| crystal | symmetry | case | method | remark | ⁶⁹Ga isotropic hyperfine coupling [MHz] | dipolar hyperfine coupling T(⁶⁹Ga) (A∥ = A_iso + 2T) [MHz] |
|---|---|---|---|---|---|---|
| wurtzite gallium mononitride | P6_3mc, #186 | complex of an Al substitutional on Ga and a Mg substitutional on Ga, charge 0, spin 1/2, about C1 symmetry, nucleus: Ga with 4 N at 1.91 to 1.96 Å, 1.91 Å from the atom with the most spin, the higher in isotropic coupling's size of 2 such | PBEsol on HSE06 geometries | may not be the lowest state of this charge; not fully relaxed; the cell is far too small for this state; not a gapped ground state in this method; the isotropic part lacks core polarization | -16.5 | 0.55 |
| β-Ga2O3 | C2/m | Ca on Ga's site next to Sn on Ga's site, charge +1, spin 1/2, on the Ga site with 6 O at a mean 2.00 Å and the Ga site with 6 O at a mean 2.00 Å, about C1 symmetry, nucleus: Ga with 4 O at 1.81 to 1.90 Å, 1.9 Å from the atom with the most spin | r2SCAN on HSE06 geometries | the isotropic part lacks core polarization; in a test radical the isotropic part was over 25% off the all-electron value | -74.4 | 1.50 |